Calculated properties

GaEt3 adsorbed on fluorinated rutile TiO2(110), with 5.2 terminal F and 5.2 bridging F per nm², coverage 0.87 per nm², reacted: split into GaC4H10 (on F) and C2H5 (on F), 1 Ga-C bond opened; r²SCAN+rVV10 (remark: a self-trapped state could be lower; the gap nearly closes, so it's sensitive to the cell and method; the surface is metastable, as it has a lower form); minimum Ga-F distance between adsorbate Ga and surface F 1.93 Å; minimum C-F distance between adsorbate C and surface F 1.46 Å